Simulation summary

| formula | symmetry | case | theory | remark | result | experimental value |
|---|---|---|---|---|---|---|
| Be6NiO8 | Fm-3m | - | PBEsol | - | formation enthalpy -2.03 eV per atom | - |
| Cs2UO4(100) | I4/mmm | 10.9 Å film | HSE06 | - | electron affinity (EA) 1.18 eV | - |
| RuPtAl2 | P4/mmm | Pd substitutional on Pt (PdPt), 1 in 8 | r2SCAN | - | density of states N(E) averaged over approximately EF ± 0.4 eV 0.172 states/eV per atom | - |
| ordered Si0.5Ge0.5 | Pmmn | neutral interstitial Li (Li_i), 32-atom cell | r2SCAN+rVV10 | - | calculated largest eigenvalue gap in the neighborhood of the Fermi level 0.286 eV; calculated gap between the highest occupied and lowest unoccupied levels 0.000 eV | Si0.5Ge0.5 (alloy, amorphous): optical gap 1.45 eV (film, hydrogenated a-Si,Ge:H, about 50 at.% Ge, glow discharge, Tauc plot) |
| La2Pd3AuP4 | C222 | As substitutional on P (AsP) (site 2 of 3), 1 in 12 | HSE06 | - | density of states N(E) averaged over approximately EF ± 0.4 eV 0.267 states/eV per atom | - |
| CaCu2Si(11-20) | R-3m | 8.1 Å film | PET-OMat-S (machine-learned potential) | - | surface energy 1.13 J/m^2 | - |
| K2PbSnAs2(11-20) | P3m1 | 4.2 Å film | TM | doubtful: it includes the strain energy of another functional's geometry | surface energy 0.40 J/m^2 | - |
| ordered CdSn0.75Ge0.25As2 | C2 | - | PBEsol | - | mixing energy relative to CdSnAs2 and CdGeAs2 in the I-42d structure 4.358 meV atom⁻¹ | - |
| ordered Cd0.75Zn0.25Se0.75Te0.25(010) | Cm | 10.7 Å film | r2SCAN+rVV10 | - | ionisation energy 5.86 eV | - |
| YB2C(010) | Pbam | 6.8 Å film | r2SCAN | - | surface energy 2.38 J/m^2 | - |
| Sc3MoN4 | P2/c | neutral Sc vacancy (site 2 of 3), 32-atom cell | TM | - | density of states N(E) averaged over approximately EF ± 0.4 eV 0.221 states/eV per atom | - |
| Pt2AuZn7(11-20) | P3m1 | 8.5 Å film | r2SCAN | - | calculated electronic band gap 0.00 eV | - |
| KAuCdSe2 | P-1 | neutral Se vacancy, 30-atom cell, from the pure elements | LDA | doubtful: it includes the strain energy of another functional's geometry | formation enthalpy 2.05 eV | - |
| La2Ag2O5 | C2/m | - | BEEF-vdW | - | density of states N(E) averaged over approximately EF ± 0.4 eV 0.225 states/eV per atom | - |
| Mg5Pd4Ni(101) | P4/mmm | 11.8 Å film | HISS | - | calculated electronic band gap 0.00 eV | - |
| RbVN2 | Fd-3m | neutral N-site vacancy (v_N), 32-atom cell, from the pure elements | PBEsol | - | formation enthalpy 2.65 eV | - |